tetragonal tungsten digermanide (space group I4/mmm), under uniaxial strain of -1% in the [110] direction; v2-sregTM; electronic DOS in a window of about ±0.2 eV centered on the Fermi energy: 0.249 states/eV per atom; mean Fermi speed: 4.513 10⁵ m/s